First-principles data

Task: estimate the r²SCAN+rVV10 result for the (010) surface of TiTaO4 [Cmmm] (6.7 Å film).
Answer: work function 3.90 eV

In experiments on bulk AlP (zincblende, F-43m), the band gap is 2.45 eV (298 K, indirect).
Task: estimate the HSE06@PBE result for the (110) surface of zinc-blende AlP [F-43m] (5.8 Å film).
Answer: calculated E_gap 1.07 eV

Task: estimate the DFT (PBE) result for the (11-20) surface of HfNbCN [R3m, no. 160] (9.6 Å slab) (remark: doubtful).
Answer: density of states N(E) averaged over approximately EF ± 0.2 eV 0.292 states/eV per atom

When LaMo6S8 (R-3) is measured, a = 9.12, c = 11.48 Å (rhombohedral, hexagonal axes).
Task: estimate the DFT (PBE) result for Chevrel-phase lanthanum molybdenum sulfide.
Answer: lattice parameter a 9.195 Å and unit-cell parameter c 11.57 Å

Task: estimate the DFT (PBE) result for the (110) surface of Li2PdAl [F-43m] (6.5 Å film).
Answer: mean NN distance 2.553 Å, extent of the slab's atomic coordinates along the surface normal 4.670 Å and minimum nearest-neighbour distance 2.442 Å

Q: What does PBE0@PBE give for the (11-20) surface of ordered Mg0.5Zn0.5Se [P3m1, no. 156] (8.3 Å slab)?
A: The ionization potential is 7.11 eV.

Task: estimate the DFT (LDA) result for Ag(Bi) in C15 KBi2 (sublattice concentration 1/16) (remark: doubtful: the k-mesh, or the interpolation on it, may be too coarse).
Answer: substitution energy E_sub 0.75 eV

Task: estimate the PET-OMat-S+D3(BJ) (machine-learned potential) result for a sheet of MnBiSbTe4 [R3m] (1 layer).
Answer: cleavage energy Ecl 0.41 J m-2

Task: estimate the DFT (PBE) result for Cs5AgS3 [P-62m, no. 189].
Answer: CBM effective mass 0.36 mₑ

Q: What does DFT (PBEsol) give for the (11-20) surface of MoSiC2 [R3m, no. 160] (7.8 Å slab)?
A: The density of states N(E) averaged over approximately EF ± 0.2 eV is 0.463 states/eV per atom.

Q: What does PET-OMat-S (machine-learned potential) give for the (001) surface of TiAl2 [I41/amd, no. 141] (18.1 Å slab)?
A: The surface formation energy is 1.54 J m-2.

Q: What does optB88-vdW give for V(As) (q = 0) (7-fold site) in Ca3In2As4 [Pnnm, no. 58] (36-atom supercell) (remark: doubtful)?
A: The total magnetization of the cell is 0.323 μ_B and the largest on-site spin moment is 0.062 μ_B.